gas-phase reaction Al(CH3CH(CH3)O)(CH3)2 + SiCl(OSiH3)3 → Al(CH3)2Cl + Si(OSiH3)3(OCH(CH3)2), second reactant: a molecular model of a chloride; surface modeled: silica by transition-state theory with Eckart tunneling on ωB97M-V//ωB97X-D3(BJ) (remark: not checked against measurements; overstated, as the saddle lies below the reactants) => log10 rate constant (cm3 molecule-1 s-1, 100 °C, high-P limit) -14.5, log10 rate constant (cm3 molecule-1 s-1, 200 °C, high-P limit) -15.2, log10 rate constant (cm3 molecule-1 s-1, 300 °C, high-P limit) -15.6, log10 rate constant (cm3 molecule-1 s-1, 400 °C, high-P limit) -15.8
cubic In2O3, As on the O site (As_O), total magnetic moment 1 μB for q = +4 and 0 μB for q = +3 by r2SCAN (remark: it has rearranged away from the named sites; one charge is never the lowest (negative U); the host also self-traps holes; such barriers missed their lab check, and real ones can be far lower) => height of the crossing point above the initial-state minimum in the configuration coordinate diagram, hole capture at q = +3 0.00 eV, Marcus barrier for hole capture in charge state +3 0.00 eV
amorphous gallium zinc oxide with an atomic Ga:Zn ratio of 1:1, Zn atom (bonded to 5 O; to 4 O without the defect; 3.98 Å from the defect) at interstitial H (charge -1; as H on metal; nearest metals Zn at 1.7 Å, Zn at 1.8 Å, Ga at 3.0 Å, Ga at 3.1 Å and Ga at 3.1 Å) by HSE06 on r2SCAN geometries (remark: such values missed their lab check; a learned potential made the glass; usually not the lowest form at this charge) => zinc-67 quadrupolar coupling C_Q -31.1 MHz
2H-WS2 (P63/mmc) with Se on 2.08% of the S sites (7.7×10²⁰ cm⁻³), bulk layered crystal, periodic array of neutral dopants, at the undoped r2SCAN+rVV10 lattice, no spin-orbit coupling by r2SCAN on r2SCAN+rVV10 geometries (remark: not checked against measurements) => shift of the valence band maximum on doping, referenced to the host atomic cores -0.002 eV, Bloch character retained by the valence band edge 100 %, percentage contribution of selenium to the valence band maximum (VBM) 0.5 %, shift of the conduction band minimum on doping, referenced to the host atomic cores -0.010 eV, Bloch character retained by the conduction band edge 100 %, percentage contribution of selenium to the conduction band minimum (CBM) 1.3 %
amorphous gallium zinc oxide with an atomic Ga:Zn ratio of 2:1, Zn atom (neighbours O at 1.94, 1.96, 1.99 and 2.01 Å; nearest metal Zn at 3.01 Å), defect-free, melt-quenched sample 4 by r2SCAN ΔSCF (remark: not checked against measurements; a learned potential made the glass) => Zn 2p binding energy relative to the average for zinc in the defect-free film -0.30 eV
cubic Sc2O3 in Ia-3, cubic, O vacancy (V_O), total magnetic moment 1 μB for q = +1 and 0 μB for q = 0 by DD-r2SCAN (remark: such barriers missed their lab check, and real ones can be far lower) => classical activation energy for electron capture at charge +1, from the CC diagram 0.35 eV, Marcus barrier for conduction-band electron capture by the +1 charge state 0.29 eV
amorphous Al2O3 with 7.2 OH per nm², C atom (bonded to 3 H and C; one of 8 alike) of intact adsorbed Hf(OiPr)4, coverage 0.45 per nm² by PBEsol ΔSCF on r2SCAN+rVV10 geometries (remark: not checked against measurements; one small patch, and a learned potential made the glass; the surface is metastable, as it has a lower form) => core-level C 1s binding-energy shift (relative to C bonded to 3 H and C in gaseous Hf(OiPr)4) -0.78 eV
an O dangling bond (backed by one Si) with added H near the interface of amorphous SiO2 on monolayer MoS2, 3.4 Å into the amorphous SiO2 from interface 2 by HSE06+D3(BJ) (remark: one site in one model; a lower structure may be missing; this method missed its lab check) => binding energy Eb referenced to an isolated H atom, positive for a bound state, with the defect charge unchanged at 0 5.52 eV, atomic H binding energy (positive if bound), EF at the VBM of single-layer MoS2 5.52 eV, energy to remove the bound H as a free atom, with EF at mid-gap in monolayer MoS2 5.32 eV, binding energy relative to a free H atom, positive if bound, Fermi level at the conduction-band bottom of 1L MoS2 4.26 eV
aqueous half-reaction [Cu(C2H3O2)3(H2O)2]⁻ + e⁻ ⇌ [Cu(C2H3O2)3]²⁻ + 2 H2O, ligand, in any protonation state: acetate by ωB97M-V/C-PCM//B3LYP-D4 with no outer waters and a literature proton hydration energy (remark: the same calculation in ωB97M-V/SMD missed its lab check) => standard potential E° vs. SHE -0.42 V
reaction Mo(NH3)Cp2* → MoCp2* + NH3* on Mo/N-terminated β-Mo2N(001) by harmonic transition-state theory on optB88-vdW//rev-vdW-DF2 (remark: the same calculation in rev-vdW-DF2 missed its lab check on barriers; an adsorbate's ring lies on the surface, and has nearly left its metal; the program warned about an electronic state; the barrier may be far too high, as the path may not begin at the reactant's lowest pose) => log10 of the reverse rate coefficient in s⁻¹ per surface site at 300 °C, for unit coverages of the reacting species 1.1
In-Ga-Zn oxide (amorphous, 10:1:1 metal atomic ratio), In atom (with a share of the trapped electrons; neighbours O at 2.08, 2.15, 2.16 and 2.20 Å; nearest metal In at 2.96 Å; 2.75 Å from the defect) at an O vacancy (charge 0; the missing O was bonded to 3 In; nearest metals In at 2.1 Å, In at 2.2 Å, In at 2.8 Å, In at 3.6 Å and In at 3.6 Å) by r2SCAN (remark: not checked against measurements; a learned potential made the glass; it may ionize in a larger cell; includes a lasting rearrangement of the glass; with the core hole its sign may differ) => ΔEB(In 1s, initial state) with respect to the pristine-film In average 0.32 eV, initial-state ΔBE(In 1s) vs. the same atom without the defect 0.82 eV
amorphous InGaZnO4 (cooled at 270 K/ps), Zn atom (bonded to 4 O; 3.86 Å from the defect) at two interstitial H from a split H2 (charge 0; as one H on metal and a hydroxyl; the metals nearest to either H are Zn at 1.7 Å, In at 2.1 Å, Zn at 2.5 Å, Zn at 2.5 Å and In at 2.7 Å) by r2SCAN (remark: not checked against measurements; a learned potential made the glass; with the core hole its sign may differ) => ΔEB(Zn 1s, initial state) with respect to the pristine-film Zn average 0.37 eV, initial-state ΔBE(Zn 1s) vs. the same atom without the defect 0.08 eV
hydroxylated (0001) surface of wurtzite ZnO with 5.6 bridging OH groups per nm², surface O atom (bonded to Zn, and to C of the adsorbate; accepting an H bond from O; 0.6 Å above the adsorbate-free surface's top heavy atom) beside intact adsorbed CO2, adsorbed at an areal density of 0.92/nm² by r2SCAN ΔSCF on r2SCAN+rVV10 geometries (remark: the slab has an unscreened polarization field; a bond of the surface opens) => final-state term of ΔEB(O 1s) relative to the substrate peak 1.16 eV
In-Ga-Zn oxide (amorphous, 1:1:2 metal atomic ratio), O atom (bonded to 1 In and 3 Zn; 3.57 Å from the defect) at an O vacancy with one H 2.4 Å away (charge -1; as H on metal; the missing O was bonded to 1 In, 1 Ga and 2 Zn; the metals nearest to the vacant site are Zn at 1.5 Å, Zn at 1.6 Å, In at 2.0 Å, Ga at 3.0 Å and Ga at 3.6 Å) by r2SCAN (remark: not checked against measurements; a learned potential made the glass; it may ionize in a larger cell; metals trap two of the electrons, and in HSE06 such forms are almost never as stable as charge +1; includes a lasting rearrangement of the glass; without the cell's charged background, about 0.2 eV higher per unit of positive charge; with the core hole its sign may differ) => ΔEB(O 1s, initial state) with respect to the pristine-film O average 0.07 eV, initial-state ΔBE(O 1s) vs. the same atom without the defect -0.05 eV
H-terminated Ge(100)-(2×1) (one H per dimer atom), etch step (*Ge)2GeF2 + HF(g) + NH3(g) → (*Ge)GeF3 + *GeH + NH3(g) (HF breaking the Ge-Ge back bond, with NH3 as the proton's relay; once the site has reacted with 1 HF), computational cell spanning 1.28 nm² in the surface plane by RPBE//r2SCAN+rVV10 (remark: r2SCAN+rVV10 missed its lab check on barriers) => forward barrier from the adsorbed state 1.39 eV, transition-state energy relative to the separated reactants 1.07 eV, reverse activation energy relative to the adsorbed products 0.74 eV
bare tetragonal W2N(001), of the β-Mo2N type, etch step *NH + HCl(g) → Cl (on 2 W) + *NH-H (HCl splitting its H-Cl bond; once the site has reacted with 1 HCl), 1.46 nm² cell by rev-vdW-DF2//r2SCAN+rVV10 (remark: not checked against measurements; its electronic state is in doubt; the product is barely a minimum; the reference surface relaxed to a lower form; the surface is metastable, as it has a lower form) => ΔE from the separated reactants to the product -0.91 eV
In-Ga-Zn oxide (amorphous, 2:1:3 metal atomic ratio), O atom (neighbours Zn at 1.88 Å (which has 4 O), Zn at 1.90 Å (4 O), In at 2.15 Å (5 O); 3.49 Å from the defect) at an O vacancy holding one H (charge -1; as H on metal; the missing O was bonded to 3 In and 1 Zn; nearest metals In at 2.0 Å, Zn at 2.4 Å, In at 2.4 Å, In at 2.5 Å and Zn at 2.9 Å) by LAK on r2SCAN geometries (remark: such values missed their lab check; a learned potential made the glass; metals trap two of the electrons, and in HSE06 such forms are almost never as stable as charge +1; includes a lasting rearrangement of the glass) => ¹⁷O quadrupolar coupling constant C_Q 3.79 MHz, asymmetry ηQ of the quadrupole coupling tensor 0.67
RuAl intermetallic in Pm-3m, cubic, Sb diffusing by the vacancy mechanism, Al-site species + V_Al pair, chemical-potential range cut off by elemental precipitation or spontaneous vacancies, stability against other compounds not imposed by PBEsol on r2SCAN geometries (remark: the same calculation in r2SCAN missed its lab check; a structure wasn't relaxed in its final electronic state; the vacancy wasn't relaxed in its final electronic state; diffusion in real samples may be far faster) => Ru-rich activation energy for diffusion via equilibrium vacancies 5.69 eV, Al-rich activation energy for diffusion via equilibrium vacancies 6.94 eV
Si0.5Ge0.5(100) (2×1) reconstruction with one F on each atom of the dimers, etch step F2(g) → F (on a further Ge) + F (on the site's own Ge), with none of the surface's bonds parted, though Si-Ge is stretched to 2.9 Å (the first reaction of F2 near the Ge-Si dimer bond of (*Ge)2(*SiF)GeF), simulation cell with a 1.22 nm² cross-section parallel to the surface by RPBE//r2SCAN+rVV10 (remark: not checked against measurements; one random arrangement of the alloy) => ΔE_ads before reaction (negative if bound) 0.20 eV
ZrO2:(Ba,Ta) in the polar Pca2₁ phase, on 6.25% and 12.5% of cation sites respectively, cell and ions relaxed to zero stress, single Zr26Ta4Ba2O64 SQS cell, single-domain state, 1 along the long axis, 3 along P measured from the fluorite phase by HSE06 (remark: not checked against measurements) => piezoelectric modulus e33 -2.35 C/m², piezoelectric modulus e31 -3.96 C/m², piezoelectric modulus e32 -2.87 C/m², piezoelectric modulus e15 -0.59 C/m², piezoelectric modulus e24 0.31 C/m²
magnesium oxide (MgO) in Fm-3m, cubic, Hg on the Mg site (Hg_Mg), total magnetic moment 1 μB for q = -1 and 0 μB for q = -2 by r2SCAN (remark: such barriers missed their lab check, and real ones can be far lower) => classical activation energy for electron capture at charge -1, from the CC diagram 0.04 eV, Marcus barrier for conduction-band electron capture by the -1 charge state 0.04 eV
gaseous HfCl2(OH), name: dichloro(hydroxo)hafnium by G0W0@ωB97X-D3(BJ)//ωB97X-D3(BJ) (remark: not checked against measurements) => BE of occupied level 1 (levels counted from the highest, degeneracies grouped) 7.5 eV, BE of occupied level 2 (levels counted from the highest, degeneracies grouped) 11.9 eV, BE of occupied level 3 (levels counted from the highest, degeneracies grouped) 12.2 eV, BE of occupied level 4 (levels counted from the highest, degeneracies grouped) 12.5 eV, BE of occupied level 5 (levels counted from the highest, degeneracies grouped) 13.0 eV, BE of occupied level 6 (levels counted from the highest, degeneracies grouped) 13.4 eV
W(110)/m-HfO2(010)/W(110) MIM stack, added O atom (bonded to 5 W at 1.93 to 2.31 Å; 2.5 Å into the electrode from the electrode's outer plane) at interstitial O (2.5 Å into the electrode from the electrode's outer plane) in a stack by PBEsol ΔSCF on r2SCAN geometries (remark: atoms' shifts narrowly missed their lab check; one small model of the interface; the shift's zero is unsure by a few tenths of an eV; includes this model's interface dipole) => O 1s core-level shift relative to the mean binding energy 3 to 5.5 Å from the metal in defect-free monoclinic HfO2(010) 1.45 eV, initial-state contribution to the O 1s core-level shift relative to the average line 3 to 5.5 Å from the metal in defect-free monoclinic HfO2(010) 2.15 eV, final-state binding-energy shift ΔE_final of O 1s w.r.t. the site average in pristine m-HfO2(010) at a distance of 3 to 5.5 Å from the metal -0.70 eV
amorphous In-Ga oxide (In:Ga = 1:1), In atom (bonded to 5 O at 2.08 to 2.24 Å), defect-free, quenched sample 7 by r2SCAN (remark: such values missed their lab check, which had only other elements; a learned potential made the glass; the sign means little, as η is near 1) => quadrupole coupling constant C_Q of ¹¹⁵In 233 MHz, asymmetry ηQ of the quadrupole coupling tensor 0.95
In-Ga-Zn oxide (amorphous, 2:1:2 metal atomic ratio), O atom (bonded to 1 In and 3 Zn; 3.85 Å from the defect) at interstitial H (charge +1; as a hydroxyl; nearest metals Zn at 2.3 Å, Ga at 2.5 Å, Zn at 2.5 Å, In at 2.7 Å and Ga at 2.9 Å) by HSE06 on r2SCAN geometries (remark: such values missed their lab check; a learned potential made the glass) => ¹⁷O quadrupolar coupling constant C_Q 2.09 MHz
antipolar orthorhombic Hf0.5Zr0.5O2 (Pbca) with 3.12 cat.% Al, 3.12 cat.% Sc and charge-compensating oxygen vacancies (1.56% of O sites), 0 GPa, Hf15Zr15AlScO63 quasirandom supercell, single configuration by PBEsol (remark: not checked against measurements) => smallest pseudocubic lattice constant 5.000 Å, intermediate pseudo-cubic cell parameter 5.056 Å, longest pseudocubic lattice constant 5.216 Å
F-doped amorphous In-Ga-O (one F_O, In:Ga = 1:2), nearest neighbors of the original O atom: Ga (1.85 Å), In (2.12 Å), In (2.19 Å), Ga (2.21 Å) by HSE06 (relaxed in HSE06) (remark: a learned potential made the glass; not checked against measurements; one site in one model) => Fermi level, counted upwards from the conduction band minimum, at which the ion takes two electrons and parts into a neutral O vacancy and a distant ion (charge +1) 0.27 eV
5-coordinated surface site of ScF3 (100), ligand transfer F* + BCl3 → Cl* + BFCl2, which hands Cl to a top Sc atom (originally bonded to 5 F; already with 2 Cl in place of as many F), simulation cell with a 1.62 nm² cross-section parallel to the surface by HSE06-D3(BJ)//r2SCAN+rVV10 (remark: not checked against measurements) => ΔE_ads before reaction (negative if bound) -1.27 eV
am-Ga2O3, O atom (bonded to 3 Ga; 3.54 Å from the defect) at interstitial H (charge -1; as a hydroxyl; nearest metals Ga at 2.4 Å, Ga at 2.6 Å, Ga at 3.0 Å, Ga at 3.4 Å and Ga at 3.4 Å) by LAK on r2SCAN geometries (remark: such values missed their lab check; a learned potential made the glass; metals trap two of the electrons; includes a lasting rearrangement of the glass) => ¹⁷O quadrupolar coupling constant C_Q 5.33 MHz
Cu in Fm-3m, cubic, freestanding 1.07 nm thick membrane with (100) surface orientation, made, slab of 6 atomic layers, ordered Cl adlayer (7.8 atoms/nm²) on the top surface by r2SCAN => density of states at the Fermi energy per conductor atom 0.227 states/(eV atom)
PtAl2 intermetallic in Fm-3m, cubic, Ir on the Al site (Ir_Al) by RPBE on r2SCAN geometries (remark: not checked against measurements) => dissolution energy of Ir with elemental bulk Ir and Al as reference states 1.61 eV
hydroxylated m-HfO2(-111) with terminal and bridging OH coverages of 2.3 and 2.3 nm⁻², Hf atom (in C9H16HfN2; bonded to 2 N and 6 C, and to 2 O of the surface) of the adsorbed product of the step O-Hf(C5H5)(NMe2)2* + O → O-Hf(C5H5)(NMe2)(NMeCH2)* + OH (earlier: HfCp(NMe2)3 binds at O-H and loses NMe2 as HNMe2), adsorbed at an areal density of 0.76/nm² by PBEsol ΔSCF on r2SCAN+rVV10 geometries (remark: not checked against measurements; the product may have lower forms; less sure for a transition metal in a compound) => ΔEB(Hf 4f7/2) vs. gas-phase CpHf[N(CH3)2]3 (Hf bonded to 3 N and 5 C) 0.45 eV